Computed values

r2SCAN+D3(BJ) predicts that B$_2$S$_2$O$_9$ [C2, #5] (at p = 6 GPa) has a calculated smallest direct gap of 8.349 eV.